Simulation summary

Sc2CSb (R-3m) / DFT (r2SCAN) / Sc–C nearest-neighbor distance 2.31 Å / Sc–Sb nearest-neighbor distance 3.09 Å
Al2 Pd5 (Pnma, #62) / DFT (r2SCAN) / Pd–Al nearest-neighbor distance 2.52 Å
Ba2Pd5Au5 (Pmmm) / DFT (r2SCAN) / Pd–Au nearest-neighbor distance 2.74 Å / minimum Au–Au interatomic distance 2.80 Å / Ba–Au nearest-neighbor distance 3.23 Å
Cl3 I1 K2 Pt1 (Amm2, #38) / r2SCAN+rVV10 / Pt–Cl nearest-neighbor distance 2.31 Å / Pt–I nearest-neighbor distance 2.58 Å / K–Cl nearest-neighbor distance 3.15 Å
Rb2 Sn1 Te5 (I4/mcm, #140) / r2SCAN+rVV10 / Sn–Te nearest-neighbor distance 2.79 Å / minimum Te–Te interatomic distance 3.04 Å / Rb–Te nearest-neighbor distance 3.65 Å
C11H14N2O5 (P21) / r2SCAN+rVV10 / H–O nearest-neighbor distance 0.98 Å / H–N nearest-neighbor distance 1.03 Å / C–H nearest-neighbor distance 1.08 Å / C–O nearest-neighbor distance 1.23 Å / minimum C–C interatomic distance 1.35 Å / C–N nearest-neighbor distance 1.36 Å
Cs1 Rb1 Se3 Sn1 (C2/m, #12) / r2SCAN+rVV10 / Sn–Se nearest-neighbor distance 2.47 Å / Rb–Se nearest-neighbor distance 3.34 Å / Cs–Se nearest-neighbor distance 3.62 Å
Ca4LaZn5 (P4/mmm) / DFT (r2SCAN) / Ca–Zn nearest-neighbor distance 3.16 Å / La–Zn nearest-neighbor distance 3.24 Å
ScZr2B6 (P6/mmm) / DFT (r2SCAN) / minimum B–B interatomic distance 1.82 Å / Sc–B nearest-neighbor distance 2.54 Å / Zr–B nearest-neighbor distance 2.54 Å
Mn1 Pt1 Sb2 Ti2 (R3m, #160) / DFT (r2SCAN) / Ti–Mn nearest-neighbor distance 2.57 Å / Mn–Sb nearest-neighbor distance 2.58 Å / Ti–Pt nearest-neighbor distance 2.66 Å
Br1 F6 K3 (P2₁/c, #14) / DFT (r2SCAN) / Br–F nearest-neighbor distance 1.91 Å / K–F nearest-neighbor distance 2.52 Å
NaAgZrSe3 (P21/m) / DFT (r2SCAN) / Ag–Se nearest-neighbor distance 2.57 Å / Zr–Se nearest-neighbor distance 2.67 Å / Na–Se nearest-neighbor distance 3.06 Å
Bi1 Mn2 Y5 (I4/mcm, #140) / DFT (r2SCAN) / minimum Mn–Mn interatomic distance 2.91 Å / Y–Mn nearest-neighbor distance 3.02 Å / Y–Bi nearest-neighbor distance 3.34 Å
Mn1 Se1 (R-3m, #166) / DFT (r2SCAN) / Mn–Se nearest-neighbor distance 2.70 Å
YPd2Au (P4/mmm) / DFT (r2SCAN) / Pd–Au nearest-neighbor distance 2.91 Å / Y–Pd nearest-neighbor distance 2.91 Å
NbCo4Rh (F-43m) / DFT (r2SCAN) / minimum Co–Co interatomic distance 2.36 Å / Co–Rh nearest-neighbor distance 2.77 Å / Nb–Co nearest-neighbor distance 2.77 Å
Hf1 Nb1 O6 Sr2 (C2/m, #12) / DFT (r2SCAN) / Nb–O nearest-neighbor distance 2.03 Å / Hf–O nearest-neighbor distance 2.08 Å / Sr–O nearest-neighbor distance 2.56 Å
F4 Ir1 (Cmce, #64) / r2SCAN+rVV10 / Ir–F nearest-neighbor distance 1.88 Å
C₉H₇NS (P2₁2₁2₁, #19) / r2SCAN+rVV10 / C–H nearest-neighbor distance 1.08 Å / C–N nearest-neighbor distance 1.33 Å / minimum C–C interatomic distance 1.37 Å / C–S nearest-neighbor distance 1.71 Å
Ba1 Ge2 Pt2 (Cmcm, #63) / DFT (r2SCAN) / Pt–Ge nearest-neighbor distance 2.48 Å / Ba–Ge nearest-neighbor distance 3.32 Å
Br5 Cl1 Ti1 Tl2 (I4mm, #107) / r2SCAN+rVV10 / Ti–Cl nearest-neighbor distance 2.31 Å / Ti–Br nearest-neighbor distance 2.49 Å / Tl–Br nearest-neighbor distance 3.56 Å
Ca1 La2 Sr1 Te4 (P2/m, #10) / r2SCAN+rVV10 / Ca–Te nearest-neighbor distance 3.19 Å / La–Te nearest-neighbor distance 3.23 Å / Sr–Te nearest-neighbor distance 3.25 Å
Sc5 Si3 (I4/mcm, #140) / DFT (r2SCAN) / minimum Si–Si interatomic distance 2.56 Å / Sc–Si nearest-neighbor distance 2.75 Å
Fe1 Pd1 V6 (Pm-3, #200) / DFT (r2SCAN) / minimum V–V interatomic distance 2.30 Å / V–Fe nearest-neighbor distance 2.62 Å / V–Pd nearest-neighbor distance 2.65 Å
Ag1 F6 Pb1 (P-1, #2) / DFT (r2SCAN) / Pb–F nearest-neighbor distance 2.02 Å / Ag–F nearest-neighbor distance 2.10 Å
Au3 Rh1 Zn4 (P4/mmm, #123) / DFT (r2SCAN) / Rh–Zn nearest-neighbor distance 2.59 Å / Au–Zn nearest-neighbor distance 2.72 Å
RbCr5O8 (C2/m) / r2SCAN+U / Cr–O nearest-neighbor distance 1.93 Å / Rb–O nearest-neighbor distance 2.90 Å
Al1 Cu1 Dy1 (P-62m, #189) / DFT (r2SCAN) / Cu–Al nearest-neighbor distance 2.58 Å / Dy–Cu nearest-neighbor distance 2.90 Å
BaAu2BiSb (P4/nmm) / r2SCAN+rVV10 / Au–Sb nearest-neighbor distance 2.66 Å / Au–Bi nearest-neighbor distance 2.95 Å / Ba–Au nearest-neighbor distance 3.58 Å
Cr1 Cu1 O3 (C2/m, #12) / r2SCAN+U / Cr–O nearest-neighbor distance 1.87 Å / Cu–O nearest-neighbor distance 1.89 Å
Am1 Bi1 O3 (C2/m, #12) / DFT (r2SCAN) / Bi–O nearest-neighbor distance 2.14 Å / Am–O nearest-neighbor distance 2.33 Å
Y3SbSe2 (Immm) / r2SCAN+rVV10 / Y–Se nearest-neighbor distance 2.90 Å / Y–Sb nearest-neighbor distance 2.96 Å